Calculated properties

Formula & Functional & Remark & Thermochemical reaction threshold ΔE(0 K) [eV] \\
\hline
gas-phase dissociative electron attachment e⁻ + Ta(NMe2) → Ta⁻ + NMe2 & ωB97M-V//ωB97X-D3(BJ) & not checked against measurements; an atom's spin-orbit lowering may be too small & 3.63 \\